We ran GGA-PBEsol on trigonal Sb4TeSe (P-3m1) (uniaxial strain ε = +1.5% along [0001]) (remark: doubtful) and found that its density of states within about 0.4 eV of the Fermi energy is 0.436 states/eV per atom.

We ran rev-vdW-DF2 on tetragonal Ni11Ge2Se4 (P4mm) and found that its density of states within about 0.4 eV of the Fermi energy is 0.691 states/eV per atom.

When La-123 (Ba2LaCu3O7) is calculated with GGA-PBEsol, the density of states within about 0.4 eV of the Fermi energy is 0.455 states/eV per atom.

We ran PW91 on trigonal Bi2Se (P-3m1) ((10-10)-plane biaxial strain: +3%) (remark: doubtful) and found that its density of states within about 0.4 eV of the Fermi energy is 0.457 states/eV per atom.

We ran WC on hexagonal Co8SiGe3 (P-6m2) (under 7.5 GPa) and found that its density of states within about 0.4 eV of the Fermi energy is 1.195 states/eV per atom.

We ran r2SCAN+rVV10 on orthorhombic InBiGaAlSb4 (Aem2) and found that its density of states within about 0.4 eV of the Fermi energy is 0.203 states/eV per atom.

We ran GGA-PBE on orthorhombic TiTaNb5Ru7 (Amm2) (uniaxial strain ε = +2% along [100]) and found that its density of states within about 0.4 eV of the Fermi energy is 0.892 states/eV per atom and its axial stress under uniaxial loading (tensile positive) is 4.684 GPa.

When cubic ZrC12 (Fm-3m) (fixed ZrB12 cell) is calculated with RPBE, the density of states within about 0.4 eV of the Fermi energy is 0.483 states/eV per atom.

When orthorhombic Hf2NbTi5Si8 (Pmm2) is calculated with GGA-PBEsol, the density of states within about 0.4 eV of the Fermi energy is 0.579 states/eV per atom.

We ran GGA-PBEsol on monoclinic Nb3WNi4Si4 (Pm) ((001)-plane biaxial strain: -1.6%) and found that its density of states within about 0.4 eV of the Fermi energy is 0.576 states/eV per atom, its E_strained − E_unstrained is 8.505 meV per atom and its mean biaxial stress (tension positive) is -6.352 GPa.

When trigonal Ta3Si3C4Ge2 (P3m1) (under 20 GPa) is calculated with r²SCAN, the density of states within about 0.4 eV of the Fermi energy is 0.338 states/eV per atom.

We ran r²SCAN on orthorhombic Ti3CN2 (Cmmm) and found that its density of states within about 0.4 eV of the Fermi energy is 0.341 states/eV per atom.

When TiNbO4 (P21) is calculated with r²SCAN, the density of states within about 0.4 eV of the Fermi energy is 0.354 states/eV per atom, the spin polarization near the Fermi level is 77.77 % and the largest on-site spin moment is 0.494 μ_B.

We ran r²SCAN on hexagonal HfMo2N3 (P-6m2) ((0001)-plane biaxial strain: +1.2%) and found that its density of states within about 0.4 eV of the Fermi energy is 0.411 states/eV per atom, its E_strained − E_unstrained is 5.110 meV per atom and its mean biaxial stress (tension positive) is 6.145 GPa.

We ran GGA-PBEsol on rhombohedral Ru2Co2PdSi10 (R3m) and found that its density of states within about 0.4 eV of the Fermi energy is 0.365 states/eV per atom.

When orthorhombic PtPdGeSi (Pmn21) is calculated with GGA-PBE, the density of states within about 0.4 eV of the Fermi energy is 0.260 states/eV per atom.